According to PBE, Sn4TeSSe2 (P4/mmm) (1 + 1 superlattice) (remark: doubtful: differences from other cells or methods may come from unequal k-meshes, smearings or other settings) has a D_calc of 5.824 g/cm^3, an average nearest-neighbor distance of 2.964 Å, an a of 4.308 Å, an average distance from S to its 6 nearest neighbors of 2.987 Å and an average distance from Te to its 6 nearest neighbors of 3.103 Å. According to PBEsol, CuRh (P-3m1) (3/3 SL) has a D_calc of 10.95 g/cm^3, an average nearest-neighbor distance of 2.560 Å, an a of 2.638 Å, a cell parameter along the c axis of 12.56 Å, an average distance from Rh to its 12 nearest neighbors of 2.640 Å and an average distance from Cu to its 12 nearest neighbors of 2.588 Å. At the PBEsol level, CoRhNi2Cu2 (P3m1) (2/2 SL) shows a D_calc of 9.874 g/cm^3, an average nearest-neighbor distance of 2.474 Å, an a of 2.535 Å, a cell parameter along the c axis of 24.56 Å, an average distance from Co to its 12 nearest neighbors of 2.499 Å and an average distance from Rh to its 12 nearest neighbors of 2.562 Å. According to LDA, Na4SiGeO6 (Cm) (2/2 SL) has a D_calc of 3.126 g/cm^3, an average nearest-neighbor distance of 1.864 Å, an a of 6.078 Å, a b-axis length of 10.56 Å, a cell parameter along the c axis of 9.551 Å and a β (conventional cell) of 90.01 °. According to PBEsol, GeCAs2O (Cc) has a D_calc of 5.090 g/cm^3, an average nearest-neighbor distance of 1.751 Å, an a of 9.760 Å, a b-axis length of 5.900 Å, a cell parameter along the c axis of 5.677 Å and a β (conventional cell) of 90.60 °. At the PBEsol level, SiSe2 (I-42d) shows a D_calc of 4.040 g/cm^3, an average nearest-neighbor distance of 2.294 Å, an a of 5.807 Å, a cell parameter along the c axis of 9.070 Å and an average distance from Si to its 4 nearest neighbors of 2.294 Å. When SiSe2 (phase not stated) is measured, the density is 3.665 g/cm³. According to PBE+D3(BJ), Hf2S2TeSe (P3m1) (3 + 3 superlattice) has a D_calc of 7.257 g/cm^3, an average nearest-neighbor distance of 2.613 Å, an a of 3.690 Å, a cell parameter along the c axis of 36.55 Å, an average distance from Se to its 3 nearest neighbors of 2.675 Å and an average distance from Te to its 3 nearest neighbors of 2.876 Å. According to PBEsol, NiRuSi4 (P4/nmm) (2/2 SL) has a D_calc of 5.428 g/cm^3, an average nearest-neighbor distance of 2.368 Å, an a of 3.818 Å, a cell parameter along the c axis of 11.42 Å, an average distance from Ni to its 8 nearest neighbors of 2.334 Å and an average distance from Ru to its 8 nearest neighbors of 2.436 Å. According to PBEsol, Bi2ScAlO6 (R3) (2/2 SL) has a D_calc of 7.922 g/cm^3, an average nearest-neighbor distance of 2.030 Å, an a of 5.539 Å, a cell parameter along the c axis of 27.73 Å, an average distance from Al to its 6 nearest neighbors of 1.952 Å and an average distance from Sc to its 6 nearest neighbors of 2.087 Å. At the PBEsol level, Cd2MgZnS2Se2 (P3m1) (2/2 SL) shows a D_calc of 4.549 g/cm^3, an average nearest-neighbor distance of 2.450 Å, an a of 4.105 Å, a cell parameter along the c axis of 26.84 Å, an average distance from Zn to its 4 nearest neighbors of 2.447 Å and an average distance from Mg to its 4 nearest neighbors of 2.513 Å. At the PBEsol level, Co3Ni3N2 (P312) (2/2 SL) shows a D_calc of 8.456 g/cm^3, an average nearest-neighbor distance of 1.842 Å, an a of 4.491 Å, a cell parameter along the c axis of 8.566 Å, an average distance from Ni to its 2 nearest neighbors of 1.865 Å and an average distance from Co to its 2 nearest neighbors of 1.841 Å. At the PBEsol level, Sc4AlGaN6 (P4/mmm) (1/1 SL) shows a D_calc of 4.731 g/cm^3, an average nearest-neighbor distance of 2.124 Å, an a of 3.112 Å, a cell parameter along the c axis of 13.07 Å, an average distance from Ga to its 6 nearest neighbors of 2.188 Å and an average distance from Al to its 6 nearest neighbors of 2.157 Å. According to LDA, Ag2YInTe4 (P222_1) (2/2 SL) has a D_calc of 5.879 g/cm^3, an average nearest-neighbor distance of 2.743 Å, an a of 6.433 Å, a b-axis length of 12.98 Å, a cell parameter along the c axis of 6.288 Å and an average distance from In to its 4 nearest neighbors of 2.777 Å. According to PBEsol, Al2AsP (P3m1) (4 + 4 superlattice) has a D_calc of 3.057 g/cm^3, an average nearest-neighbor distance of 2.405 Å, an a of 3.938 Å, a cell parameter along the c axis of 25.87 Å, an average distance from P to its 4 nearest neighbors of 2.393 Å and an average distance from As to its 4 nearest neighbors of 2.440 Å. According to PBE, cubic SrSnO3 has a D_calc of 6.089 g/cm^3, an average nearest-neighbor distance of 2.224 Å, an a of 4.109 Å and an average distance from Sn to its 6 nearest neighbors of 2.054 Å. In the lab, SrSnO3 (orthorhombic, Pnma) shows a density of 6.56 g/cm³ (powder, X-ray density). According to rev-vdW-DF2, Sn2Pb2SSe3 (Pm) (4/4 SL) has a D_calc of 6.861 g/cm^3, an average nearest-neighbor distance of 2.851 Å, an a of 4.362 Å, a b-axis length of 4.256 Å, a cell parameter along the c axis of 24.01 Å and a β (conventional cell) of 90.07 °.